[ωB97M-V/SMD//B3LYP-D4 with no outer waters] aqueous [Mg(C6H5O7)(H2O)3]⁻ ion, octahedral, singlet, ligand bound by 1 alcohol OH and 2 carboxyl O, protonated at coordinated alcohol O; ligand, in any protonation state: citrate: Wiberg bond order, Mg–carboxyl O (minimum) = 0.10, maximum Mg–O(carboxyl) Wiberg bond index (WBI) = 0.11, Wiberg bond order from Mg to the ligand's alcohol OH = 0.08, Wiberg bond index for Mg–O(aqua) = 0.09